| Formula | System | Functional | Remark | Sole stable charge state within the Si0.75Ge0.25 band gap [e] |
|---|---|---|---|---|
| a Si dangling bond (backed by one Ge, one O and one Si) with added CH3 near the interface of HfO2/SiO2 on Si0.75Ge0.25(001) strained to Si | 0.6 Å into the Si0.75Ge0.25 from interface 1, the upper (001) face of Si0.75Ge0.25 against SiO2 | HSE06 | one site in one model; shallow levels aren't counted; a lower structure may be missing | 0.00 |